r2SCAN predicts that MgCu2SiSeS3 in Cm has a principal component of the electric field gradient at the copper site of 1.47 ×10²¹ V/m², a quadrupole asymmetry parameter for copper of 0.49, a magnitude of e²qQ/h at the Cu site of 7.82 MHz, a maximum copper nuclear quadrupole resonance (NQR) frequency of 4.06 MHz, a principal component of the electric field gradient at the magnesium site of 1.31 ×10²¹ V/m² and a quadrupole asymmetry parameter for magnesium of 0.21.

r2SCAN gives Nb3Hf2Ge4 in P21/c a principal component of the electric field gradient at the hafnium site of 8.40 ×10²¹ V/m², a quadrupole asymmetry parameter for hafnium of 0.33, a magnitude of e²qQ/h at the Hf site of 685 MHz and a maximum hafnium nuclear quadrupole resonance (NQR) frequency of 145 MHz.

r2SCAN predicts that ZnNi2W in P4/mmm has a principal component of the electric field gradient at the zinc site of -0.23 ×10²¹ V/m², a quadrupole asymmetry parameter for zinc of 0.00, a magnitude of e²qQ/h at the Zn site of 0.667 MHz and a maximum zinc nuclear quadrupole resonance (NQR) frequency of 0.200 MHz.

r²SCAN+rVV10 predicts that Tl3SBr in C2/m has a principal component of the electric field gradient at the sulfur site of -2.29 ×10²¹ V/m², a quadrupole asymmetry parameter for sulfur of 0.75, a magnitude of e²qQ/h at the S site of 3.84 MHz, a maximum sulfur nuclear quadrupole resonance (NQR) frequency of 2.09 MHz, a principal component of the electric field gradient at the bromine site of -2.78 ×10²¹ V/m² and a quadrupole asymmetry parameter for bromine of 0.59.

r²SCAN+rVV10 gives ZrAgTlTe3 in P21/m a principal component of the electric field gradient at the thallium site of 6.54 ×10²¹ V/m², a quadrupole asymmetry parameter for thallium of 0.22, a principal component of the electric field gradient at the silver site of -0.74 ×10²¹ V/m², a quadrupole asymmetry parameter for silver of 0.51, a principal component of the electric field gradient at the zirconium site of -4.01 ×10²¹ V/m² and a quadrupole asymmetry parameter for zirconium of 0.20.

r2SCAN gives ordered Ta1.5Nb1.5Ir in R32 a principal component of the electric field gradient at the tantalum site of 15.2 ×10²¹ V/m², a quadrupole asymmetry parameter for tantalum of 0.00, a magnitude of e²qQ/h at the Ta site of 1166 MHz, a maximum tantalum nuclear quadrupole resonance (NQR) frequency of 250 MHz, a principal component of the electric field gradient at the niobium site of 7.80 ×10²¹ V/m² and a quadrupole asymmetry parameter for niobium of 0.00.

r²SCAN+rVV10 predicts that Pa2MnS6 in Pnnm has a principal component of the electric field gradient at the manganese site of -1.52 ×10²¹ V/m², a quadrupole asymmetry parameter for manganese of 0.16, a magnitude of e²qQ/h at the Mn site of 12.1 MHz and a maximum manganese nuclear quadrupole resonance (NQR) frequency of 3.61 MHz.

r²SCAN+rVV10 gives Sr2LaAgTe4 in P2/m a principal component of the electric field gradient at the silver site of 2.56 ×10²¹ V/m², a quadrupole asymmetry parameter for silver of 0.25, a principal component of the electric field gradient at the lanthanum site of -3.47 ×10²¹ V/m², a quadrupole asymmetry parameter for lanthanum of 0.36, a magnitude of e²qQ/h at the La site of 17.3 MHz and a maximum lanthanum nuclear quadrupole resonance (NQR) frequency of 3.66 MHz.

r2SCAN gives ordered Sr0.5Ca0.5Zn5 in Pmmm a principal component of the electric field gradient at the strontium site of 1.35 ×10²¹ V/m², a quadrupole asymmetry parameter for strontium of 0.33, a magnitude of e²qQ/h at the Sr site of 9.97 MHz, a maximum strontium nuclear quadrupole resonance (NQR) frequency of 1.65 MHz, a principal component of the electric field gradient at the calcium site of 0.84 ×10²¹ V/m² and a quadrupole asymmetry parameter for calcium of 0.32.

r2SCAN gives Cu3PtSr2Sb4 in P-4m2 a principal component of the electric field gradient at the strontium site of -0.90 ×10²¹ V/m², a quadrupole asymmetry parameter for strontium of 0.20, a magnitude of e²qQ/h at the Sr site of 6.63 MHz and a maximum strontium nuclear quadrupole resonance (NQR) frequency of 1.10 MHz.

r²SCAN+rVV10 predicts that LiHF in Fmmm has a principal component of the electric field gradient at the lithium site of 0.174 ×10²¹ V/m², a quadrupole asymmetry parameter for lithium of 0.05, a magnitude of e²qQ/h at the Li site of 0.168 MHz, a maximum lithium nuclear quadrupole resonance (NQR) frequency of 0.084 MHz, a principal component of the electric field gradient at the hydrogen site of 3.15 ×10²¹ V/m² and a quadrupole asymmetry parameter for hydrogen of 0.03.

r2SCAN gives Y4ZnSb in F-43m a principal component of the electric field gradient at the zinc site of 5.78 ×10²¹ V/m², a quadrupole asymmetry parameter for zinc of 0.00, a magnitude of e²qQ/h at the Zn site of 17.1 MHz, a maximum zinc nuclear quadrupole resonance (NQR) frequency of 5.12 MHz, a principal component of the electric field gradient at the antimony site of -12.4 ×10²¹ V/m² and a quadrupole asymmetry parameter for antimony of 0.00.

r2SCAN predicts that Ir2BaGe2 in Fddd has a principal component of the electric field gradient at the barium site of 10.6 ×10²¹ V/m², a quadrupole asymmetry parameter for barium of 0.72, a magnitude of e²qQ/h at the Ba site of 60.4 MHz, a maximum barium nuclear quadrupole resonance (NQR) frequency of 32.7 MHz, a principal component of the electric field gradient at the germanium site of 14.1 ×10²¹ V/m² and a quadrupole asymmetry parameter for germanium of 0.50.

r2SCAN predicts that Zn2Mg3Y2 in C2/m has a principal component of the electric field gradient at the yttrium site of 2.15 ×10²¹ V/m², a quadrupole asymmetry parameter for yttrium of 0.21, a principal component of the electric field gradient at the zinc site of 2.50 ×10²¹ V/m², a quadrupole asymmetry parameter for zinc of 0.44, a magnitude of e²qQ/h at the Zn site of 7.38 MHz and a maximum zinc nuclear quadrupole resonance (NQR) frequency of 2.14 MHz.

r2SCAN predicts that Ni3Fe2 in Fdd2 has a principal component of the electric field gradient at the iron site of -1.71 ×10²¹ V/m² and a quadrupole asymmetry parameter for iron of 0.39.

r2SCAN gives InNi4Se8 in F-43m a principal component of the electric field gradient at the nickel site of -0.49 ×10²¹ V/m², a quadrupole asymmetry parameter for nickel of 0.00, a magnitude of e²qQ/h at the Ni site of 1.92 MHz, a maximum nickel nuclear quadrupole resonance (NQR) frequency of 0.960 MHz and a principal component of the electric field gradient at the indium site of 0.00 ×10²¹ V/m².

r²SCAN+rVV10 predicts that FrH4I3 in C2/m has a principal component of the electric field gradient at the francium site of 8.05 ×10²¹ V/m² and a quadrupole asymmetry parameter for francium of 0.58.

r²SCAN+rVV10 predicts that CuTeSeCl in P21/c has a principal component of the electric field gradient at the copper site of 2.15 ×10²¹ V/m², a quadrupole asymmetry parameter for copper of 0.67, a magnitude of e²qQ/h at the Cu site of 11.4 MHz, a maximum copper nuclear quadrupole resonance (NQR) frequency of 6.14 MHz, a principal component of the electric field gradient at the tellurium site of -86.5 ×10²¹ V/m² and a quadrupole asymmetry parameter for tellurium of 0.40.

r²SCAN+U predicts that MgV2O10P2 in P21/c has a principal component of the electric field gradient at the magnesium site of -0.95 ×10²¹ V/m², a quadrupole asymmetry parameter for magnesium of 0.43, a magnitude of e²qQ/h at the Mg site of 4.60 MHz, a maximum magnesium nuclear quadrupole resonance (NQR) frequency of 1.33 MHz, a principal component of the electric field gradient at the vanadium site of 6.96 ×10²¹ V/m² and a quadrupole asymmetry parameter for vanadium of 0.26.

r²SCAN+rVV10 gives Sn4SbSe7 in Cm a principal component of the electric field gradient at the antimony site of -6.57 ×10²¹ V/m², a quadrupole asymmetry parameter for antimony of 0.18, a magnitude of e²qQ/h at the Sb site of 86.2 MHz and a maximum antimony nuclear quadrupole resonance (NQR) frequency of 25.7 MHz.

r2SCAN predicts that Sn3InIr2Ba2 in Cm has a principal component of the electric field gradient at the indium site of 11.5 ×10²¹ V/m², a quadrupole asymmetry parameter for indium of 0.13, a magnitude of e²qQ/h at the In site of 214 MHz and a maximum indium nuclear quadrupole resonance (NQR) frequency of 35.6 MHz.

r²SCAN+rVV10 predicts that K3Mg2Cl6F in I4/mmm has a principal component of the electric field gradient at the magnesium site of -1.82 ×10²¹ V/m², a quadrupole asymmetry parameter for magnesium of 0.00, a magnitude of e²qQ/h at the Mg site of 8.78 MHz, a maximum magnesium nuclear quadrupole resonance (NQR) frequency of 2.63 MHz, a principal component of the electric field gradient at the fluorine site of 6.21 ×10²¹ V/m² and a quadrupole asymmetry parameter for fluorine of 0.00.

r2SCAN predicts that YSc2S2 in R-3m has a principal component of the electric field gradient at the yttrium site of -1.28 ×10²¹ V/m², a quadrupole asymmetry parameter for yttrium of 0.00, a principal component of the electric field gradient at the scandium site of -1.29 ×10²¹ V/m², a quadrupole asymmetry parameter for scandium of 0.00, a magnitude of e²qQ/h at the Sc site of 6.88 MHz and a maximum scandium nuclear quadrupole resonance (NQR) frequency of 1.47 MHz.

r2SCAN predicts that TaRhIrAl in I-4m2 has a principal component of the electric field gradient at the aluminum site of 0.90 ×10²¹ V/m², a quadrupole asymmetry parameter for aluminum of 0.00, a magnitude of e²qQ/h at the Al site of 3.18 MHz and a maximum aluminum nuclear quadrupole resonance (NQR) frequency of 0.953 MHz.